Simulation summary

* AlIr [Pm-3m, No. 221], one Cl atom captured by the Al monovacancy, Cl coordinated by 8 Ir and 6 Al: r2SCAN (remark: the real crystal is probably full of vacancies, unlike this ideal one) ħω_min of the three Cl normal modes (frozen host) 26 meV, Cl vibrational energy ħω (middle of three modes, frozen host lattice) 26 meV, highest Cl vibrational frequency ħω in the rigid-lattice approximation 26 meV